First-principles data

Task: estimate the PBEsol result for BaZn$_2$Al (R$\bar{3}$m).
Answer: heat of formation -0.18 eV per atom